DFT results

crystal; space group; method; density [g/cm³]; energy above competing phases [meV/atom]; cohesive energy [eV/atom]; states at Fermi level [per eV per atom]
monoclinic In2Sn3Si2; Pm, no. 6; r2SCAN meta-GGA; 5.31; 80; 3.34; 0.16